Simulation summary

tetragonal Sn1 Ti3 Zn2 (P4/mmm) | PBEsol | lowest zone-center optical phonon frequency (negative if imaginary) 86.11 1/cm
rhombohedral magnesium thioaluminate (R-3m) | r2SCAN+D3(BJ) | lowest zone-center optical phonon frequency (negative if imaginary) 59.70 1/cm | lattice thermal conductivity (κxx + κyy + κzz)/3 at room temperature 19.23 W/(m K) | in-plane (⊥ c) lattice thermal conductivity at room temperature 27.85 W/(m K) | orientation-averaged phonon thermal conductivity at room temperature for isotopically pure material 19.51 W/(m K)
cubic Al1 Ca1 F6 (Fm-3m) | r2SCAN (remark: doubtful) | lowest zone-center optical phonon frequency (negative if imaginary) 37.55 1/cm
Ag2InGaTe4 (I-4), at 2 GPa | PET-OMat-S (machine-learned potential) | lowest zone-center optical phonon frequency (negative if imaginary) 21.81 1/cm